Computed values

With r2SCAN meta-GGA, we obtain for t-barium tetrafluorostannate a mass density of 5.28 g/cm³, an energy above the convex hull of competing phases of -26 meV per atom and a cohesive energy of 4.81 eV atom⁻¹. Experimentally, it has a density of 5.15 g/cm³ (tetragonal, X-ray density).
Calculations on Cs₃NiSiO₅ in P2₁/m with r2SCAN+U yield a calculated energy band gap of 1.51 eV.
With r2SCAN+rVV10, we obtain for K₃NiO₃ in C2/m a mass density of 3.13 g/cm³, an energy above the convex hull of competing phases of -32 meV per atom and a cohesive energy of 3.71 eV atom⁻¹.
With r2SCAN meta-GGA, we obtain for Lu₃H₂Te₃F in P6̄2m an ε_∞ (r2SCAN) of 8.97.
Calculations on CaU2N4 in R-3m with r2SCAN meta-GGA yield a mass density of 9.61 g/cm³, a cohesive energy of 6.17 eV atom⁻¹ and an electronic DOS g(E_F) of 0.34 per eV per atom.
With r2SCAN meta-GGA, we obtain for CsScO₂ in C2/c a calculated energy band gap of 3.18 eV.
Calculations on bütschliite K₂Ca(CO₃)₂ with r2SCAN+rVV10 yield a formation energy of -2.22 eV atom⁻¹.
Calculations on KBaSb in P6₃/mmc with DFT (PBE) yield a formation energy of -0.82 eV atom⁻¹.
With r2SCAN+U, we obtain for RbMnO₂ in C2/c a mass density of 3.32 g/cm³.
Calculations on CaLaCdPb in F4̄3m with r2SCAN meta-GGA yield a calculated energy band gap of 0.00 eV.
Calculations on Cs₂FeAuCl₆ in I4/mmm with r2SCAN+rVV10 yield a net spin moment of 0.00 Bohr magnetons per atom.
With r2SCAN meta-GGA, we obtain for HgVO3 in C2/m a formation energy of -1.87 eV atom⁻¹.
Calculations on CoTeO₄ in Pnc2 with r2SCAN+rVV10 yield a spin polarisation of the current along its most favourable direction of 0.0 %, a largest altermagnetic band splitting of 0.00 eV, an average altermagnetic (AM) splitting of opposite-spin bands of 0.000 eV and an E(lowest non-altermagnetic order) − E(lowest altermagnetic order) of -0.6 meV per magnetic atom.
Calculations on RhP3 in Im-3 with r2SCAN meta-GGA yield a mass density of 5.03 g/cm³, an energy above the convex hull of competing phases of -112 meV per atom, a cohesive energy of 4.57 eV atom⁻¹ and an electronic DOS g(E_F) of 0.05 per eV per atom. Experiment gives it a density of 5.087 g/cm³ (x-ray).
Calculations on Cs₂Ta₃I₉ in C2/m with HSE06 hybrid DFT yield a calculated energy band gap of 1.70 eV.
Calculations on CdRh2Se4 in Fd-3m with r2SCAN meta-GGA yield a mass density of 6.88 g/cm³, an energy above the convex hull of competing phases of -1 meV per atom and a cohesive energy of 3.74 eV atom⁻¹.